First-principles data

aqueous half-reaction [Sn(OH)2(H2O)4]²⁺ + 2 e⁻ ⇌ [Sn(OH)2(H2O)] + 3 H2O; ωB97M-V/SMD//B3LYP-D4 with 12 explicit outer waters plus a DLPNO-CCSD(T) correction found without them (remark: the method's mean absolute error on like measurements is 0.09 V); standard redox potential (vs. SHE): -0.08 V
formation of MoN* and F* from MoNF* on the Mo/N-terminated β-Mo2N(001) slab; harmonic transition-state theory on optB88-vdW//rev-vdW-DF2 (remark: the same calculation in rev-vdW-DF2 missed its lab check on barriers); log10 of the forward rate constant in s⁻¹ at 200 °C: 0.7; log10 of the forward rate constant in s⁻¹ at 300 °C: 2.8; log10 of the forward rate constant in s⁻¹ at 400 °C: 4.3; log10 k_b (s⁻¹ per site, unit coverages) at 300 °C: 8.8
copper (Fm-3m, No. 225), pair of substitutional titanium (replacing copper) and interstitial boron atoms, 108-site supercell, pair separation 2.59 Å, 3 common host neighbors, B coordinated by 6 Cu; PBEsol on rescaled r2SCAN geometries (remark: not checked against measurements; the lone B has another site of nearly the same energy); pair binding energy (positive when binding is favorable): 0.242 eV
gaseous V(NH2)3, name: triamidovanadium; r2SCAN-D4//ωB97X-D3(BJ) (remark: not checked against measurements); vertical ionization energy: 7.25 eV; adiabatic ionization energy: 6.61 eV; adiabatic electron affinity (AEA): 0.30 eV; anion vertical electron detachment energy (VEDE): 0.94 eV
β-Ga2O3 (C2/m), Co on Ga's site, octahedral Ga site, neutral, 1e20 defects/cm³, averaged over directions; r2SCAN + T-matrix and Boltzmann transport (remark: this method missed its lab check; probably a little high, from the phonon mesh); relative lowering of the 300 K lattice thermal conductivity: 3.9 %; added lattice thermal resistivity Δ(1/κ_L) at 300 K: 2.1 m K/kW
N2(ads) on bare α-phase Al2O3(0001), coverage 0.73 × 10¹⁴ cm⁻², molecular state; RPBE-D3//r2SCAN+rVV10; adsorbate binding energy E_b (more negative = stronger binding): -0.36 eV
a single Cu adatom on Si(111), with one F on each top Si atom; transition-state theory on HSE06//r2SCAN+rVV10 with r2SCAN+rVV10's prefactor (remark: the same calculation in r2SCAN+rVV10 missed its lab check on barriers; the adatom is metastable, as it's lower once it enters or rearranges the surface; the program warned about an electronic state; may depend on the cell and k-mesh; an idealized termination; only a scale, as the barrier is under 3 kT); Γ_hop per path in the easiest direction at 25 °C: 4.2e+11 s⁻¹; Γ_hop per path in the easiest direction at 100 °C: 5.7e+11 s⁻¹; Γ_hop per path in the easiest direction at 250 °C: 8.2e+11 s⁻¹; Γ_hop per path in the easiest direction at 400 °C: 1e+12 s⁻¹
reaction Ta((CH3)3CN)(N(CH3)2)(NH2)* → Ta((CH3)3CN)(N(CH3)2)* + NH2* on N-terminated ε-TaN(10-11); harmonic transition-state theory on rev-vdW-DF2 (remark: this method missed its lab check on barriers); log10 of the forward rate constant in s⁻¹ at 200 °C: 3.3; log10 of the forward rate constant in s⁻¹ at 300 °C: 5.0; log10 of the forward rate constant in s⁻¹ at 400 °C: 6.3; log10 k_b (s⁻¹ per site, unit coverages) at 300 °C: 3.1